Formula & Case & Functional & Remark & Result \\
\hline
Ru(dmpd)2 adsorbed on Ru(10-15) precovered with 11.8 H per nm² & 1.69 nm² cell, dmpd: 2,4-dimethylpentadienyl & optB88-vdW//rev-vdW-DF2 & the same calculation in rev-vdW-DF2 missed its lab check on clean surfaces; an adsorbed state may be short-lived & E$_{ads}$ (negative if bound) -2.06 eV \\
IrCp(CO)2 adsorbed on Ir(111) precovered with 3.7 NH per nm² & 1.61 nm² cell & rev-vdW-DF2 & this method missed its lab check on clean surfaces; an adsorbate's ring lies on the surface, and has nearly left its metal; the layer has a lower arrangement that the search missed; the search may have missed a lower arrangement of the layer & E$_{ads}$ (negative if bound) -2.91 eV; change in adsorption energy relative to the clean surface (positive = weaker binding) 0.64 eV \\
Al(Me-amd)(C2H5)2 adsorbed on Al/Cu-terminated η2-CuAl(001) (axes b < c < a) & Me-amd: N,N'-dimethylacetamidinate & RPBE//rev-vdW-DF2 & the same calculation in rev-vdW-DF2 missed its lab check & E$_{ads}$ (negative if bound) 0.06 eV; formation energy relative to Al(s), CH$_{4}$(g), NH$_{3}$(g) and H$_{2}$(g) 7.62 eV \\
SiHCl3 adsorbed on Ni/Si-terminated NiSi(111) precovered with 1.9 (EtCp) per nm² & 1.54 nm² cell & optB88-vdW//rev-vdW-DF2 & the same calculation in rev-vdW-DF2 missed its lab check on clean surfaces & E$_{ads}$ (negative if bound) -0.69 eV \\
MeOH adsorbed on bare amorphous HfO2 & molecular adsorbate, areal density 0.84 nm⁻² & ωB97M-V//r2SCAN+rVV10 & not checked against measurements; one small patch, and a learned potential made the glass; at best metastable, as a reacted form is lower in r2SCAN+rVV10 & adsorption energy E$_{ads}$ (negative = exothermic) -1.85 eV \\
COD* on Rh(100) & cod: 1,5-cyclooctadiene & rev-vdW-DF2 & this method missed its lab check & E$_{ads}$ (negative if bound) -2.36 eV; E$_{form}$ using CH$_{4}$ gas and H$_{2}$ gas as references 5.82 eV \\
hexafluoroacetylacetone (enol) adsorbed on fluorinated rutile SnO2(110), with 4.7 terminal F and 4.7 bridging F per nm² & molecular adsorbate, areal density 0.78 nm⁻² & rev-vdW-DF2//r2SCAN+rVV10 & not checked against measurements; the gap nearly closes, so it's sensitive to the cell and method; depends on the slab's thickness & adsorption energy E$_{ads}$ (negative = exothermic) -0.46 eV \\
I adatom on Si-terminated tetragonal MoSi$_{2}$(112) at a N(CH$_{3}$)$_{2}$ precoverage of 4.0 nm⁻² & surface cell area 1.24 nm² & RPBE//rev-vdW-DF2 & the same calculation in rev-vdW-DF2 missed its lab check on clean surfaces & E$_{ads}$ (negative if bound) -1.62 eV; change in adsorption energy relative to the clean surface (positive = weaker binding) 0.70 eV \\
trimethylchlorosilane adsorbed on clean GaP(110) & molecular adsorbate, areal density 0.80 nm⁻² & ωB97M-V//r2SCAN+rVV10 & the same calculation in r2SCAN+rVV10 missed its lab check & adsorption energy E$_{ads}$ (negative = exothermic) -0.75 eV \\
CH$_{2}$CHCHCH$_{2}$-precovered Mo(110) (1.8 CH$_{2}$CHCHCH$_{2}$ per nm²) with adsorbed HCHO & surface cell area 1.12 nm² & optB88-vdW//rev-vdW-DF2 & the same calculation in rev-vdW-DF2 missed its lab check on clean surfaces; the layer has a lower arrangement that the search missed & E$_{ads}$ (negative if bound) -2.42 eV; change in adsorption energy relative to the clean surface (positive = weaker binding) -0.08 eV \\